Calculated properties

[rSCAN] F₆LuY (Fm-3m, #225): energy of formation = -4.37 eV per atom
[DFT (PBEsol)] Ba₂BiCu₂S₅ (C2/m, #12): energy of formation = -1.08 eV per atom
[TM] Ge₂HfNb₂Ti (I4mm, #107) (remark: doubtful: it includes the strain energy of another functional's geometry): energy of formation = -0.67 eV per atom
[PET-OMat-S (machine-learned potential)] CoMn₂S₄ (C2/m, #12) (remark: not the ground state): energy of formation = -0.56 eV per atom